formula, symmetry, functional, mean density of states in a window of roughly ±0.2 eV centred on EF [states/eV per atom]
tetragonal CdCu2Mg3, P4/mmm, optB88-vdW, 0.289